Q: What does ωB97X-D3(BJ) give for gaseous Mo(NtBu)2Br2⁺ (doublet, cation of: dibromobis(tert-butylimido)molybdenum)?
A: The Mo–N distance (center to ligand) is 1.726 Å, the Mo–Br distance (center to ligand) is 2.368 Å, the angle subtended at Mo by two Br atoms is 119 degrees, the Br–Mo–N valence angle is 109 degrees and the angle subtended at Mo by two N atoms is 99 degrees.

Q: What does ωB97X-D3(BJ) give for gaseous Mo(NtBu)F2⁻ (doublet, anion of: (tert-butylimido)difluoromolybdenum)?
A: The interatomic distance d(Mo-N) is 1.721 Å, the Mo–F distance (center to ligand) is 1.933 Å, the angle subtended at Mo by two F atoms is 116 degrees, the smallest F–Mo–N bond angle is 122 degrees and the largest angle subtended at Mo by F and N is 123 degrees.

Task: estimate the ωB97X-D3(BJ) result for gaseous Mo(NtBu)H⁻ (triplet, anion of: (tert-butylimido)hydridomolybdenum) (remark: a ground state's spin is unsure).
Answer: interatomic distance d(Mo-N) 1.740 Å, Mo–H distance (center to ligand) 1.831 Å and H–Mo–N valence angle 140 degrees

Task: estimate the ωB97X-D3(BJ) result for gaseous Mo(NtBu)(OH) (name: (tert-butylimido)(hydroxo)molybdenum).
Answer: interatomic distance d(Mo-N) 1.727 Å, interatomic distance d(Mo-O) 1.917 Å and N–Mo–O valence angle 156 degrees

Q: What does PBE0-D3(BJ) give for gaseous Mo(N(CH3)2)4?
A: The Mo–N(ligand) bond length at the Mo centre is 1.933 Å, the q_IAO(Mo) of the central atom is 1.11 e and the Bader partial charge on the central molybdenum atom is 1.90 e.

Q: What does ωB97X-D3(BJ) give for gaseous Mo(NMe2)3 (name: tris(dimethylamido)molybdenum)?
A: The Mo–N distance (center to ligand) is 1.960 Å and the angle subtended at Mo by two N atoms is 120 degrees.

Q: What does ωB97X-D3(BJ) give for the transition state of the gas-phase silylation Mo((CH3)3CN)2(N(CH3)2)2 + SiH4 → Mo((CH3)3CN)2(N(CH3)2)(SiH3) + HN(CH3)2 (singlet PES)?
A: The length of the Mo-N bond being cleaved is 2.11 Å, the Mayer bond order of the scissile molybdenum–nitrogen bond is 0.60, the length of the H-Si bond being cleaved is 2.08 Å, the Mayer bond order of the scissile hydrogen–silicon bond is 0.54, the forming Mo–Si bond length is 3.82 Å and the Mayer bond order (MBO) of the Mo–Si bond being formed is 0.18.

Task: estimate the ωB97X-D3(BJ) result for the gas-phase protolysis MoO2Br2 + (CH3)2NNH2 → MoO2(CH3N(CH3)NH)Br + HBr.
Answer: newly formed Mo–N bond distance in product 1 2.01 Å, Mayer bond order of the new Mo-N bond in the first product 1.36, Hirshfeld partial charge on the Mo atom of the first product 0.81 e, length of the newly formed H–Br bond in the second product 1.42 Å and MBO(H–Br) for the new bond in the second product 0.99

Task: estimate the ωB97X-D3(BJ) result for gaseous Mo(NMe2)2⁻ (quartet, anion of: bis(dimethylamido)molybdenum).
Answer: Mo–N distance (center to ligand) 2.015 Å and angle subtended at Mo by two N atoms 159 degrees

Task: estimate the ωB97X-D3(BJ) result for gaseous Mo(NMe2)⁺ (quintet, cation of: (dimethylamido)molybdenum).
Answer: interatomic distance d(Mo-N) 1.866 Å

Task: estimate the ωB97X-D3(BJ) result for the transition state of the gas-phase silylation Mo(N(CH3)2)4 + SiH4 → Mo(N(CH3)2)3(SiH3) + HN(CH3)2 (triplet PES).
Answer: length of the Mo-N bond being cleaved 2.11 Å, Mayer bond order of the scissile molybdenum–nitrogen bond 0.51, length of the H-Si bond being cleaved 1.76 Å, Mayer bond order of the scissile hydrogen–silicon bond 0.54, forming Mo–Si bond length 2.94 Å and Mayer bond order (MBO) of the Mo–Si bond being formed 0.43

Q: What does ωB97X-D3(BJ) give for the gas-phase reaction MoOF4 + SiH3N(CH3)2 → MoO(N(CH3)2)F3 + SiH3F?
A: The newly formed Mo–N bond distance in product 1 is 1.87 Å, the Mayer bond order of the new Mo-N bond in the first product is 1.21, the Hirshfeld partial charge on the Mo atom of the first product is 0.99 e, the length of the newly formed Si–F bond in the second product is 1.61 Å, the MBO(Si–F) for the new bond in the second product is 1.06 and the partial atomic charge of silicon in the second product (Hirshfeld method) is 0.43 e.